First-principles data

Calculations on a neutral Si monovacancy (VSi) in a sheet of As1 Hf2 Si1 Te2 (54 atoms/cell) with TM (remark: doubtful) yield a mean density of states in a window of roughly ±0.4 eV centred on EF of 0.238 states/eV per atom.
Calculations on the (100) surface of BaMgGa3 in I-4m2 (9.0 Å film) with HSE06 yield a mean density of states in a window of roughly ±0.2 eV centred on EF of 0.376 states/eV per atom.
With TPSS, we obtain for a neutral Ti-on-Al antisite (TiAl) in tetragonal Al1 N2 Ti1 in No. 122 (pure-element reservoirs, 32-atom supercell) (remark: doubtful: it includes the strain energy of another functional's geometry) an energy of formation of -0.6 eV.
Calculations on cubic V3 W1 in No. 225 with r2SCAN yield an a-axis lattice constant of 6.058 angstrom.
With r2SCAN, we obtain for the (010) surface of Na2AuCoO4 in Amm2 (5.4 Å film) (remark: not the ground state) a net magnetization of 0.2 μB/atom.
Calculations on ZrV2WN2 in Pmma with r2SCAN yield an average volume per atom of 12 Å³/atom.
Calculations on a neutral W monovacancy (VW) in cubic Cr4 Hf1 W1 in No. 216 (24 atoms/cell) with MS0 yield a mean density of states in a window of roughly ±0.4 eV centred on EF of 0.831 states/eV per atom.
With r2SCAN+SOC, we obtain for hexagonal Pt1 Sr1 Zn1(10-10) surface in No. 189 (d_slab = 12.5 Å) a workfunction of 2.3 eV.
With r2SCAN, we obtain for a Zr dopant on a vanadium site (Zr(V)) in tetragonal Mg1 O2 V1 in No. 141 (on 1 of 8 sublattice sites) a M_tot per cell of 1 μB and a highest spin magnetic moment among all atomic sites of 2.329 μB.
With HSE06, we obtain for cubic Ag3 In1 Se4 Ti1 in No. 215 a hole effective mass mh* harmonically averaged over directions of 0.635 mₑ.
Calculations on tetragonal Ag2 As1 Sb1 Sr1 in No. 129 with r2SCAN (remark: doubtful) yield a mean density of states in a window of roughly ±0.2 eV centred on EF of 0.408 states/eV per atom.
With r2SCAN, we obtain for a neutral Si-on-Fe antisite (SiFe) (site 1 of 2) in rhombohedral Fe2 La1 Si1 in No. 160 (32 atoms/cell) a mean density of states in a window of roughly ±0.4 eV centred on EF of 0.707 states/eV per atom, a spin polarisation in the vicinity of the Fermi level of -27.10 % and a highest spin magnetic moment among all atomic sites of 2.592 μB.
With MACE-MPA-0 (machine-learned potential), we obtain for Na substituting for Ti in rhombohedral BaTiO3 in R3m (1 in 7) a substitution energy E_sub of 8.9 eV.
With SCAN+rVV10, we obtain for tetragonal Ca1 O5 Sr4(001) surface in No. 87 (d_slab = 5.1 Å) a calculated Eg of 2.6 eV.
Calculations on a neutral La vacancy (next to 8 La and 4 Sn) in La6SnGe in P4/mmm (32-atom cell, from the pure elements) with PBEsol yield an energy of formation of 1.5 eV.
Calculations on an Al dopant on a Zn site (AlZn) in tetragonal Ni1 Rh2 Zn4 in No. 139 (on 1 of 16 sublattice sites) with r2SCAN yield an a-axis lattice constant of 5.743 angstrom, a unit-cell parameter c of 5.999 angstrom, an avg. dopant–NN distance (6 neighbors) of 2.496 angstrom and a change in average atomic volume of -0.004 %.
With BLYP, we obtain for hexagonal Au1 In1 Zr1(11-20) surface in No. 194 (d_slab = 7.2 Å) a workfunction of 3.5 eV.
With PBEsol, we obtain for the (101) face of tetragonal Mn2B (dimanganese boride) in No. 140 (d_slab = 7.9 Å) (remark: doubtful) a mean density of states in a window of roughly ±0.2 eV centred on EF of 0.738 states/eV per atom, a spin polarisation in the vicinity of the Fermi level of 14.04 % and a highest spin magnetic moment among all atomic sites of 2.701 μB.
With MS1, we obtain for a (111) film of Ti3Te (about 7 Å thick, with Zr for the outermost Ti) a calculated Eg of 0.0 eV.
Calculations on tetragonal Br1 Cs1 O4(001) surface in No. 141 (d_slab = 7.4 Å) with HSE12s yield an electron affinity (EA) of 2.5 eV.
With HSE03, we obtain for a Sb dopant on a Si site (SbSi) (site 1 of 2) in trigonal C4 Mo1 Nb1 Si2 in No. 156 (on 1 of 8 sublattice sites) a mean density of states in a window of roughly ±0.4 eV centred on EF of 0.385 states/eV per atom.
Calculations on trigonal C4 Nb1 Si2 W1(11-20) surface in No. 156 (d_slab = 7.8 Å) with PBEsol yield a surface energy σ of 2.1 J/m2.
Calculations on rhombohedral Li1 Lu1 Se2 in No. 166 with HISS yield a stiffness matrix element C44 of 20.63 GPa, a Poisson's ratio (Voigt–Reuss–Hill average) of 0.239, a speed of sound (longitudinal, polycrystalline) of 3.692 km s⁻¹, a polycrystalline transverse sound velocity of 2.163 km s⁻¹ and a Debye temperature from elastic wave velocities of 254.1 K.
Calculations on monoclinic C6 Nb3 Ta1 Ti2(110) surface in No. 12 (d_slab = 8.9 Å) with PBEsol yield a mean density of states in a window of roughly ±0.2 eV centred on EF of 0.316 states/eV per atom.